PBE+D3(BJ) run on ordered InTe0.5Se0.5 [R3m], freestanding sheet, 2-layer slab finished: harmonic average of the effective mass of holes over crystal directions = 1.561 m₀
GGA-PBEsol run on anti-K2NiF4-type Sr4Sb2O finished: harmonic average of the effective mass of holes over crystal directions = 0.262 m₀, G_VRH = 30.15 GPa, aggregate Young's modulus Y (VRH) = 73.98 GPa, elastic stiffness coefficient c11 = 94.77 GPa, elastic stiffness coefficient c12 = 21.10 GPa
mBJ run on LuBiV2O8 [I-4] (remark: doubtful) finished: harmonic average of the effective mass of holes over crystal directions = 3.784 m₀
vdW-DF2 run on WTeS [C2/m] (remark: doubtful: the result may have an error that comes from the set-up or the analysis) finished: harmonic average of the effective mass of holes over crystal directions = 1.103 m₀
TPSS run on zircon-type CaCrO4 (remark: doubtful) finished: harmonic average of the effective mass of holes over crystal directions = 4.818 m₀
LDA run on Sc2Ge2S5 [P-3m1] finished: harmonic average of the effective mass of holes over crystal directions = 0.604 m₀, G_VRH = 30.69 GPa, aggregate Young's modulus Y (VRH) = 77.51 GPa, elastic stiffness coefficient c11 = 129.0 GPa, elastic stiffness coefficient c12 = 34.82 GPa
GGA-PBE run on SnSi2Ge3 [Imm2] (remark: doubtful: the gap is so narrow that the bands may be inverted) finished: harmonic average of the effective mass of holes over crystal directions = 0.050 m₀
revPBE run on Na4Ag2SbAs [Amm2] finished: harmonic average of the effective mass of holes over crystal directions = 0.442 m₀